Calculated properties

formula  case  method  remark  isotropic hyperfine constant a_iso of ¹³⁹La [MHz]  b(¹³⁹La) (A∥ = a_iso + 2b) [MHz]
hexagonal lanthanum sesquioxide  fluorine dopant on an oxygen site paired with a nitrogen dopant on an oxygen site, charge -1, spin 1/2, on the O site with 6 La at a mean 2.73 Å and the O site with 4 La at a mean 2.39 Å, about Cs symmetry, nucleus: La with 7 O at 2.36 to 2.90 Å, with the most spin, mean of 2 alike  r2SCAN on HSE06 geometries  hardly checked against measurements for such a metal; this charge is never the stable one; the defect's images may have set the spin's place; the orbital term is left out, and may be large; the isotropic part lacks core polarization  7.75  5.53